With DD-PBE0, we obtain for H at an interstitial site in amorphous In-Ga oxide (In:Ga = 3:1 at. ratio) (remark: a learned potential made the glass; not checked against measurements; leaves out levels buried in the valence band; some of its traps are shallow in r2SCAN, and may ionise in a larger cell) a standard deviation over sites of the filled Kohn-Sham defect level (charge -1, as a hydroxyl beside two trapped electrons) of 0.39 eV.